Simulation summary

- WTi3Mo2C6 [C2/m]: SevenNet-0 (machine-learned potential) bulk modulus 286 GPa
- TlInF3 [I4/mmm]: DFT-r2SCAN volume 18.6 Å³ per atom
- TaPd2Cu [P4/mmm], (110) surface, 10.0 Å film: r2SCAN+SOC density of states within about 0.2 eV of the Fermi level 0.598 states/eV per atom
- Hf3TiAu4 [Fmm2]: MACE-MPA-0 (machine-learned potential) elastic Debye temperature 155.2 K
- Mg3Ag2Ga4Al2 [P-3m1], neutral Ga vacancy (VGa) (10-fold site), 44-atom simulation cell: DFT-PBEsol density of states within about 0.4 eV of the Fermi level 0.275 states/eV per atom
- In5GaSe3S3 [Cm], sheet, 1 layer: r2SCAN+D3(BJ)-ATM ionization energy 6.32 eV
- (110) quaternary Heusler CrFeCoGe surface, 6.0 Å slab: SevenNet-0 (machine-learned potential) surface energy 1.75 J/m²
- Hf3Pt2NiAl3 [P31m], neutral Pt vacancy (VPt), 27-atom simulation cell: DFT-r2SCAN density of states within about 0.4 eV of the Fermi level 0.347 states/eV per atom
- (100) AlB2N2P surface [I-4m2], 7.4 Å slab: HISS theoretical band gap 1.41 eV
- (010) CaZn2Sb2 surface [Amm2], 12.9 Å slab: optPBE-vdW work function 4.33 eV
- YScAgCu [P4mm], neutral Sc vacancy (VSc), 32-atom simulation cell: DFT-HSE06 density of states within about 0.4 eV of the Fermi level 0.604 states/eV per atom
- PbTe [P6_3/mmc]: M08-HX theoretical band gap 2.92 eV; vs measured: PbTe (Fm-3m): band gap = 0.3 eV (approximate)
- Sb4SeSTe4 [Pm]: rev-vdW-DF2 volume 30.8 Å³ per atom
- Cs4Ag2PBi [Amm2], neutral Bi vacancy (VBi), 32-atom simulation cell: DFT-HSE06 theoretical widest gap near the Fermi level 1.104 eV, theoretical gap between filled and empty levels 0.000 eV
- (110) Zr4CoPd surface [P4/mcc], 9.1 Å slab: DFT-r2SCAN density of states within about 0.2 eV of the Fermi level 1.010 states/eV per atom
- In6GaAlN8 [Pm], neutral N vacancy (VN) (site 1 of 8), supercell size: 32 atoms, reference: pure elements: PET-OMat-S (machine-learned potential) formation energy 1.69 eV